First-principles data

[r2SCAN meta-GGA] NaTlRuF6 (No. 149): saturation magnetization = 0.14 T
[r²SCAN+U] Li4Cu3Cr3Te2O16 (P1): saturation magnetization = 0.12 T
[r²SCAN+rVV10] CsLiPuBr6 (No. 163): saturation magnetization = 0.13 T
[r2SCAN meta-GGA] La2Rh4InSb3 (No. 115): saturation magnetization = 0.044 T, degree of spin polarisation at the Fermi energy = 22 %